Simulation summary

PET-OMat-S (machine-learned potential) run on Nb8TaAl3Mo4 (Pm-3m, #221) finished: V/N = 17.2 Å3/atom